DFT results

PdAg2Sn4 [#166] by PBEsol -> atomic volume 22.5 Å³ per atom
NiPd2CuSn4 [#12], -2.4% uniaxial strain along [001] by r²SCAN -> atomic volume 18.8 Å³ per atom
CaAg4P2 [#166] by r²SCAN -> atomic volume 18.8 Å³ per atom
HfZrSbAs [#186] by PET-OMat-S (machine-learned potential) -> atomic volume 22.3 Å³ per atom